{"compound": "lone Ir atom on free-standing graphene with a single C vacancy, strained by +4% biaxially", "method": "HSE06+rVV10 on r2SCAN+rVV10 geometries", "remark": "the same calculation in r2SCAN+rVV10 missed its lab check", "depth of the deepest binding site below the free-atom energy (positive if bound) [eV]": 10.35, "saddle-point energy for passing through, measured from the free-atom limit [eV]": -8.60, "energy of the lowest-energy site referenced to the adatom on the pristine sheet [eV]": -8.80, "energy relative to an adatom on the pristine sheet at the transition state for passing through [eV]": -7.06}
{"compound": "Os (osmium)", "space_group": "P6_3/mmc, no. 194", "system": "shear displacement of 1/3[1-100] across the (0001) slip plane, 3% compressive strain normal to the plane, including the work done against the constant normal stress", "method": "RPBE on r2SCAN geometries", "remark": "not checked against measurements", "unstable SFE with out-of-plane relaxation only [mJ/m²]": 1566, "generalized stacking fault energy (GSFE) at the end of the slip path, relaxed only normal to the fault plane [mJ/m²]": 950}
{"compound": "RuAl", "space_group": "Pm-3m", "system": "In on Al's site", "method": "RPBE + defect scattering theory", "remark": "not checked against measurements", "residual resistivity per atomic percent in the dilute limit [μΩ cm per at.%]": 0.665}
{"compound": "Al(iPr-amd)(CH3)2 adsorbed on Al-terminated θ-CuAl2(001)", "system": "iPr-amd: N,N'-diisopropylacetamidinate", "method": "rev-vdW-DF2", "remark": "this method missed its lab check", "adsorption energy (negative values indicate binding) [eV]": -0.99, "ΔEf [Al(s), CH4(g), NH3(g), H2(g) reference] [eV]": 5.68}
{"compound": "fluorine-on-oxygen substitutional defect in InGaZnO4 (amorphous, 270 K/ps cooling)", "system": "4-fold O site, pre-defect distances 1.87/1.98 Å to Zn and 2.08/2.22 Å to In", "method": "HISS", "remark": "a learned potential made the glass; not checked against measurements; one site in one model; includes a lasting rearrangement of the glass", "(+1/-1) CTL below the CBM [eV]": -0.45}
{"compound": "GaP", "space_group": "F-43m", "system": "slip by 1/2[1-10] on (111), in the shuffle set, under 3% compressive strain along the plane's normal, counting the work against that constant stress", "method": "HSE06 on r2SCAN geometries", "remark": "not checked against measurements", "unstable SFE with out-of-plane relaxation only [mJ/m²]": 1587}
{"compound": "3-atom Ru cluster on chlorinated monoclinic HfO2(-111), with 2.3 terminal Cl and 6.9 bridging Cl per nm²", "system": "lowest-energy configuration found, surface reaction allowed", "method": "r2SCAN+rVV10", "remark": "may include a change of the surface itself; it reacts with the surface, and a lower structure may well be missing", "shortest Ru-Ru bond length in the cluster [Å]": 2.24, "d_min to surface Cl [Å]": 2.33, "Q_Bader of the cluster [e]": 0.39, "Hirshfeld-partitioned net spin moment on the supported cluster [μB]": 0.2, "E_adh (vs. isolated cluster at its as-adsorbed geometry, positive if bound) [eV]": 6.80}
{"compound": "V_O + 2 H near the a-Al2O3/a-SiO2 interface", "system": "a-Al2O3 side of interface 1, d = 1.2 Å", "method": "DFT-r2SCAN", "remark": "one site in one model; a nearby site is lower; a lower state of another sort isn't counted; includes a wider rearrangement of the stack; a lower structure may be missing; the passivant doesn't stay bonded at the defect; an unsure charge correction; not checked against measurements", "binding energy against dissociation into 2 free H atoms (positive = bound), at EF = EV of amorphous Al2O3 [eV]": 8.03}
{"compound": "TiN(111), with a full layer of O in the places of the next N, and H on one O in three", "system": "etch step *Ti + *OH + HCl(g) → *Ti-Cl + H2O(g) (HCl turning OH into H2O), A = 0.93 nm² per surface cell", "method": "rev-vdW-DF2//r2SCAN+rVV10", "remark": "not checked against measurements; a lower path may exist; a structure isn't fully relaxed; a surface atom is also pulled from its site", "energy barrier from the adsorbed state [eV]": 2.26, "apparent activation barrier relative to the separated reactants [eV]": 1.73, "reverse barrier from the adsorbed products [eV]": 0.48}
{"compound": "Ta(NtBu)(NEt2)3 adsorbed on Si(100)-(2×1), with one H on each dimer atom", "system": "intact molecule, surface coverage 0.42 nm^-2", "method": "rev-vdW-DF2//r2SCAN+rVV10", "remark": "not checked against measurements", "E_ads (negative for stable adsorption) [eV]": -0.72}
{"compound": "the gas-phase reaction InMe2(hmds) → InMe2 + hmds", "system": "hmds: bis(trimethylsilyl)amido", "method": "PBE0-D3(BJ)", "remark": "not checked against measurements", "bond dissociation energy at 298 K (as an enthalpy) [kJ/mol]": 335.5, "entropy of reaction at 298 K and 1 bar [J/(mol K)]": 215}
{"compound": "amorphous Al2O3 film surface with an areal OH density of 7.2/nm²", "system": "MoO2Cl2 adsorbed on a full inhibitor layer of trichloro(propyl)silane (bound by Si(nPr)Cl3 + H* → SiC3H7Cl2* + HCl; 2.7 per nm²), slab cell with a surface area of 1.11 nm²", "method": "ωB97M-V//r2SCAN+rVV10", "remark": "not checked against measurements; one patch of a glass that a learned potential made; the slab has a lower form", "energy change on adsorption of the intact molecule (negative if bound) [eV]": -0.76}
{"compound": "clean ruthenium (0001) surface", "system": "reaction [C5H6O2]H* + Ta(NMe2)5 → [C5H6O2]Ta(NMe2)4* + HNMe2 (Ta(NMe2)5 = pentakis(dimethylamido)tantalum) at a full inhibitor layer of acetylacetone (enol) (bound by Hacac → C5H7O2* + ½ H2; 2.5 per nm²), slab cell with a surface area of 1.57 nm²", "method": "r2SCAN+rVV10", "remark": "not checked against measurements", "ΔE_rxn (separated reactants → adsorbed products) [eV]": -1.17, "reaction energy from the separated reactants to the separated products [eV]": -0.48}
{"compound": "Mo(110), with half a layer of O in threefold hollows (2×1) versus methylated amorphous SiO2 (a model of SiOCH), with 2.8 Si-CH3 and 1.4 OH per nm²", "system": "initial uptake of tricarbonyl(2,3-dimethylbutadiene)ruthenium with no inhibitor, precursor at 10 Pa", "method": "transition-state theory on optB88-vdW//r2SCAN+rVV10 (no better than guessing on published processes)", "remark": "r2SCAN+rVV10 missed its lab check on sticking probabilities; first steps on ideal surfaces, not a film's selectivity; one patch of a glass that a learned potential made; the limits are for a further step that takes 1 s or no time; the slab may have a lower form; this approach missed its lab check on selectivity; uptake on O-covered Mo may be too high; uptake on SiOCH may be too low", "lower limit of log10 of the uptake rate on O-covered Mo over that on SiOCH (250 °C)": 5.5, "lower limit of log10 of the uptake rate on O-covered Mo over that on SiOCH (350 °C)": 2.4, "upper limit of log10 of the uptake rate on O-covered Mo over that on SiOCH (250 °C)": 11.5, "upper limit of log10 of the uptake rate on O-covered Mo over that on SiOCH (350 °C)": 11.7}
{"compound": "a-InGaZnO (In:Ga:Zn = 3:1:1)", "system": "hydroxyl's O at an O vacancy holding two H (charge +2)", "method": "LAK on r2SCAN geometries", "remark": "such values missed their lab check; a learned potential made the glass", "¹⁷O C_Q magnitude (mean of 4 sites) [MHz]": 5.66, "¹⁷O C_Q magnitude (min of 4 sites) [MHz]": 4.93, "highest absolute value of C_Q(¹⁷O) across 4 sites [MHz]": 6.36, "site-to-site variation in the absolute ¹⁷O quadrupole coupling constant C_Q (1σ, 4 sites) [MHz]": 0.63}
{"compound": "bare anatase TiO2(101)", "system": "Cl atom (in Cl3MoO; bonded to Mo, and to Ti of the surface) of reacted MoOCl4 (split into Cl3MoO (on O and Ti) and Cl (on Ti)), coverage 0.86 per nm²", "method": "r2SCAN on r2SCAN+rVV10 geometries", "remark": "other products may be lower", "ground-state Bader charge of Cl [e]": -0.57, "final-state Bader charge of Cl, including the core-hole charge [e]": 0.05, "number of electrons gained by the adsorbate on core-hole formation from Bader analysis, which overestimates the charge transfer": 0.21}
{"compound": "Sb on Mo's site in free-standing monolayer 2H-MoTe2", "method": "r2SCAN+rVV10", "remark": "such values missed their lab check", "(+2/+1) CTL above the VBM [eV]": -0.54, "(+2/+1) CTL below the CBM [eV]": 1.71, "ε(+2/+1) − E_vac [eV]": -5.61, "(+1/0) CTL above the VBM [eV]": 0.04, "(+1/0) CTL below the CBM [eV]": 1.13, "ε(+1/0) − E_vac [eV]": -5.03}
{"compound": "fluorinated β-Ga2O3(010), with 11.6 F per nm²", "system": "reaction Ga* + 3 F* + 2 Hacac(g) → Ga vacancy + GaF(acac)2(g) + 2 HF(g) at a top Ga atom (originally bonded to 3 F and 2 O), 1.37 nm² cell", "method": "HSE06-D3(BJ)//r2SCAN+rVV10", "remark": "r2SCAN+rVV10 missed its lab check on which materials etch; the surface is metastable, as it has a lower form", "overall reaction energy, normalized per atom removed [eV]": 3.29}
{"compound": "one CO molecule on free-standing graphene with a ten-atom hole (two fused rings) whose 8 rim atoms each carry one H", "method": "r2SCAN+rVV10", "ZPE corr. at the pass-through TS vs. free gas [eV]": 0.025}
{"compound": "(10-10) face of AlN whose topmost Al atoms each carry one OH and whose topmost N atoms each carry one H", "system": "band of the bend of OH bonded to Al (mixed with the Al-O stretch of OH bonded to Al; 6 modes per cell), A_cell = 0.9 nm²", "method": "rev-vdW-DF2", "intensity-weighted centroid of the harmonic frequencies [cm⁻¹]": 847}
{"compound": "Si3Ge (P-4m2) with Bi on 2.08% of the Si sites (7.5×10²⁰ cm⁻³)", "system": "ordered alloy, periodic array of neutral dopants, site beside 2 Si and 2 Ge, at the undoped r2SCAN lattice, site symmetry mm2, no spin-orbit coupling", "method": "DFT-r2SCAN", "remark": "not checked against measurements; another form is close in energy, and other methods may prefer it; the sampled k-points may miss some valleys", "height of the Fermi level above the conduction band bottom [eV]": 0.345}
{"compound": "Mo(110) with 0.9 F/nm² on the terrace", "system": "etch step *MoF4 + *F → MoF5(g) (the Mo is an adatom, and takes F from the terrace), A = 1.12 nm² per surface cell", "method": "r2SCAN+rVV10", "q_Bader(F, reacting atom) at the TS [e]": -0.72}
{"compound": "gas-phase dissociative electron attachment e⁻ + SiF(NMe2) → SiF⁻ + NMe2", "method": "CCSD(T)//ωB97X-D3(BJ)", "remark": "not checked against measurements", "thermochemical reaction threshold ΔE(0 K) [eV]": 3.39}
{"compound": "the gas-phase dissociation ZnCl(NC4H8)⁺ → Zn(NC4H8) + Cl⁺", "system": "ligand: pyrrolidino", "method": "ωB97M-V//ωB97X-D3(BJ)", "remark": "not checked against measurements", "0 K dissociation energy [eV]": 10.02}
{"compound": "pair of neutral H and P atoms in vacuum", "system": "lowest electronic state found, relative to the separated-atom limit", "method": "scalar-relativistic Hartree-Fock", "remark": "not checked against measurements", "interaction energy at a separation of 0.25 Å [eV]": 253.6, "interaction energy at a separation of 0.3 Å [eV]": 179.8, "interaction energy at a separation of 0.35 Å [eV]": 133.7, "interaction energy at a separation of 0.4 Å [eV]": 102.1, "interaction energy at a separation of 0.45 Å [eV]": 78.96, "interaction energy at a separation of 0.5 Å [eV]": 61.16}
{"compound": "gas-phase reaction AuMe(py) → AuMe + pyridine", "system": "py: pyridine", "method": "PBE0-D3(BJ)", "remark": "this method missed its lab check", "bond dissociation energy at 298 K (as an enthalpy) [kJ/mol]": 131.8, "entropy of reaction at 298 K and 1 bar [J/(mol K)]": 145}
{"compound": "BH3 adsorbed on Ir(111) with an B precoverage of 21.3 nm⁻²", "system": "lateral cell area: 1.03 nm²", "method": "optB88-vdW//rev-vdW-DF2", "remark": "the same calculation in rev-vdW-DF2 missed its lab check on clean surfaces; the surface itself rearranges; the search may have missed a lower arrangement of the layer", "adsorption energy (negative values indicate binding) [eV]": -2.06, "change in adsorption energy relative to the clean surface (positive = weaker binding) [eV]": 0.43}
{"compound": "P21/c monoclinic phase of ZrO2 with Ca dopants at 3.12% of cation sites and charge-neutralizing O vacancies at 1.56% of sites", "system": "fully relaxed, single Zr31CaO63 SQS", "method": "r2SCAN+rVV10", "effective coordination number around Ca": 5.9, "mean bond distance of Ca to its bonded neighbours [Å]": 2.273, "effective coordination number around Zr": 6.6, "mean bond distance of Zr to its bonded neighbours [Å]": 2.139, "effective coordination number around O": 3.4, "mean bond distance of O to its bonded neighbours [Å]": 2.142}
{"compound": "cerium-doped Hf0.5Zr0.5O2 in the polar Pca2_1 phase, Ce on 12.5% of cation sites", "system": "(001)-oriented film at 0% biaxial strain, single Hf14Zr14Ce4O64 special quasirandom structure", "method": "DFT-r2SCAN", "remark": "not checked against measurements", "average clamped static dielectric constant": 26.3, "static dielectric constant perpendicular to the film plane at constant strain": 28.5, "orientationally averaged ε∞": 5.15, "static dielectric constant for E ∥ a (long axis), clamped cell": 22.6, "constant-strain static dielectric constant, b-axis component": 27.9, "polar-axis (c) static dielectric constant, strain-clamped": 28.5}
{"compound": "one Mo atom on free-standing graphene with a 555-777 divacancy", "system": "adatom at its adsorption site, supercell with 70 sheet atoms", "method": "r2SCAN+rVV10", "Φ (atom side) [eV]": 3.64}
{"compound": "the gas-phase oxidative addition Ru(C6H6) + SiH2Cl2 → RuH(SiHCl2)(C6H6)", "method": "PBE0-D3(BJ)//ωB97X-D3(BJ) (ωB97X-V for some structures)", "remark": "the same calculation in ωB97M-V missed its lab check on transition metals' reaction enthalpies", "heat of reaction ΔH at 298 K [kJ/mol]": -247.2}
{"compound": "OsO2 (osmium(IV) oxide)", "space_group": "P4_2/mnm, no. 136", "system": "relaxed using the r2SCAN functional", "method": "r2SCAN + Boltzmann transport with a constant relaxation time", "remark": "this method missed its lab check on Hall coefficients for a constant mean free path; a component's sign depends on the scattering that is assumed", "ordinary Hall coefficient for B ∥ a and ωcτ ≪ 1 at 295 K (RH < 0 for electrons) [×10⁻¹⁰ m³/C]": 2.58, "ordinary part of the weak-field Hall coefficient at 295 K for H//c (RH < 0 if electron-like) [×10⁻¹⁰ m³/C]": -1.41, "directionally averaged low-field Hall coefficient R0 at T = 295 K [×10⁻¹⁰ m³/C]": 1.25}